compound, system, functional, computed smallest direct gap [eV], observed
tetragonal MgF₂, 2.5 GPa, revPBE, 7.443, MgF2 (P42/mnm) at ambient pressure: band gap 12.0 eV